ZnBeSi₂As₄ (I4̄2m, no. 121) by MACE-MPA-0 (machine-learned potential) -> softest optical mode frequency at q = 0 (negative if unstable) 91.69 cm^-1
Mo₆WTa₂ (C2/m, no. 12) by MACE-MPA-0 (machine-learned potential) -> softest optical mode frequency at q = 0 (negative if unstable) 138.8 cm^-1
Nb₂LiNaS₄ (P3̄m1, no. 164) by r2SCAN+D3(BJ) -> softest optical mode frequency at q = 0 (negative if unstable) 61.42 cm^-1, ⟨ε∞⟩ 11.04, n∞ (orientational average) 3.323
RbLiTiF6 (P312) by PBEsol -> softest optical mode frequency at q = 0 (negative if unstable) 64.84 cm^-1, ⟨ε∞⟩ 2.142, n∞ (orientational average) 1.464, Δn (ne − no) -0.021
Y2TaNbSn2 (P-4m2) by HSE03 -> softest optical mode frequency at q = 0 (negative if unstable) 81.70 cm^-1
MnCu₂GeS₄ (I4̄2m, no. 121) by PET-OMat-S (machine-learned potential) -> softest optical mode frequency at q = 0 (negative if unstable) 75.83 cm^-1
SnCoMnHf (F4̄3m, no. 216) by HISS -> softest optical mode frequency at q = 0 (negative if unstable) 182.4 cm^-1
Al₅Ni₃Ti (Imm2, no. 44) by SevenNet-l3i5 (machine-learned potential) -> softest optical mode frequency at q = 0 (negative if unstable) 106.4 cm^-1